Simulation summary

[transition-state theory on r2SCAN+rVV10] amorphous SiO2 with 4.1 OH/nm², reaction [C5H9O2]* + Mo(CO)6 → [C5H9O2]Mo(CO)5* + CO at a full inhibitor layer of pivalic acid (bound by tBuCOOH + OH* → C5H9O2* + H2O; 2.8 per nm²), less one molecule per cell,, 1.45 nm² cell, gas at 10 Pa (remark: not checked against measurements; an unconfirmed saddle; one patch of a glass that a learned potential made; the separated products may be too high; the slab has a lower form; with estimated vibrations): log10 of the net rate per site in s⁻¹ at 150 °C, ignoring competing reactions = -8.5, log10 of the net rate per site in s⁻¹ at 250 °C, ignoring competing reactions = -6.9, log10 of the net rate per site in s⁻¹ at 350 °C, ignoring competing reactions = -5.7